We ran r2SCAN meta-GGA on Ti$_5$NiZn$_4$ [P4/mmm] and found that its net magnetization is 0.3 μB/atom.